Computed values

* SrLaMgTaO6 (Pc, monoclinic): Boltzmann equation in r²SCAN relative coherence contribution to the lattice thermal conductivity at 300 K (BTE, r2SCAN) 13.70 %, lattice thermal conductivity anisotropy ratio κ_max/κ_min at 300 K (BTE, r2SCAN) 1.19, κ_lat along the lowest-conductivity axis (T = 300 K, BTE, r²SCAN) 3.15 W m⁻¹ K⁻¹, average phonon linewidth-to-frequency ratio at 300 K from the Boltzmann transport equation with r2SCAN 2.78 %, r2SCAN direction-averaged lattice thermal conductivity κ_L at 300 K 3.5 W m⁻¹ K⁻¹
* CaBi2O6 (P-31m, trigonal): Boltzmann equation in r²SCAN relative coherence contribution to the lattice thermal conductivity at 300 K (BTE, r2SCAN) 3.03 %, lattice thermal conductivity anisotropy ratio κ_max/κ_min at 300 K (BTE, r2SCAN) 2.20, smallest principal value of the lattice thermal conductivity tensor at 300 K calculated with the r²SCAN functional 3.70 W m⁻¹ K⁻¹, average phonon linewidth-to-frequency ratio at 300 K from the Boltzmann transport equation with r2SCAN 1.51 %, average lattice thermal conductivity at 300 K from the Boltzmann transport equation with r2SCAN 6.74 W m⁻¹ K⁻¹